DFT results

HSE06 predicts that monoclinic Al8N4P2SbAs (Pm, no. 6) (remark: doubtful: it includes the strain energy of another functional's geometry) has an excess enthalpy over a mechanical mixture of R3m Al4N2PAs and R3m Al4N2PSb of 61.91 meV atom⁻¹.